DFT results

formula	symmetry	method	formation energy [eV/atom]
tetragonal Al2PtSrZn	I4mm	PBEsol	-0.62